Simulation summary

Compound & System & Method & Remark & Reactant-complex free energy at 25 °C, referenced to the free reactants [kJ/mol] & ΔG‡(TS1) vs. separated reactants (In–F formation, 25 °C) [kJ/mol] & G_rel of the 1st intermediate (intact bond, new metal-bound group other than H2O, T = 25 °C, referenced to separated reactants) [kJ/mol] & ΔG of TS3 vs. separated reactants (In-O bond breaking, 2 H transfers, 25 °C) [kJ/mol] \\
\hline
the aqueous cleavage of the In-O bond of [In(OH)3-OSi(OH)3]⁻ (a cluster model of a silicate of In) by HF2⁻ & 3 further explicit waters, etchant at 1 mol/L, a path on which the metal first binds the new group & ωB97M-V/SMD//B3LYP-D4 & this method missed its lab check; continuum solvation is poor at so high a charge; includes the metal's uptake of water; the metal may hold too few waters; forms with a further bridge, which can be much lower, were left out & -18.1 & 1.6 & -23.7 & -3.9 \\